DFT results

C on O's site with added H near the interface of amorphous HfO2 on amorphous InGaZn4O7, 6.2 Å into the amorphous InGaZn4O7 from interface 1 by r²SCAN (remark: one site in one model; this method missed its lab check) -> O–H bond length in charge state +7 0.970 Å, O-H stretch harmonic vibrational frequency in the +7 charge state 3672 cm-1, anharmonic O-H stretch wavenumber, charge state +7 3487 cm-1, harmonic O–deuterium stretch wavenumber, q = +7 2674 cm-1, O-D stretch frequency including anharmonicity, defect charge +7 2575 cm-1
O vacancy decorated with H and F near the interface of amorphous HfO$_{2}$ on amorphous SiO$_{2}$, 1.2 angstroms inside the HfO$_{2}$ (amorphous) from interface 1 by r²SCAN (remark: one site in one model; this method missed its lab check) -> O–H bond length in charge state +2 1.012 Å, O-H stretch harmonic vibrational frequency in the +2 charge state 2818 cm-1, anharmonic O-H stretch wavenumber, charge state +2 2315 cm-1, harmonic O–deuterium stretch wavenumber, q = +2 2052 cm-1, O-D stretch frequency including anharmonicity, defect charge +2 1798 cm-1
complex of one oxygen vacancy and 2 hydrogen atoms near the interface of orthorhombic-phase Hf$_{0.5}$Zr$_{0.5}$O$_{2}$(100) on amorphous Al$_{2}$O$_{3}$, 0.0 angstroms inside the Al$_{2}$O$_{3}$ (amorphous) from interface 1 by r²SCAN (remark: one site in one model; this method missed its lab check) -> O–H bond length in charge state +2 0.991 Å, O-H stretch harmonic vibrational frequency in the +2 charge state 3208 cm-1, anharmonic O-H stretch wavenumber, charge state +2 2882 cm-1, harmonic O–deuterium stretch wavenumber, q = +2 2336 cm-1, O-D stretch frequency including anharmonicity, defect charge +2 2165 cm-1
substitutional C on an O site with added H near the amorphous HfO$_{2}$/amorphous InGaZnO$_{4}$ interface, 3.1 angstroms inside the InGaZnO$_{4}$ (amorphous) from interface 1 by r²SCAN (remark: one site in one model; the passivant doesn't stay bonded at the defect; its depth differs with its charge; this method missed its lab check) -> O–H bond length in charge state +7 0.968 Å, O-H stretch harmonic vibrational frequency in the +7 charge state 3705 cm-1, anharmonic O-H stretch wavenumber, charge state +7 3517 cm-1, harmonic O–deuterium stretch wavenumber, q = +7 2698 cm-1, O-D stretch frequency including anharmonicity, defect charge +7 2597 cm-1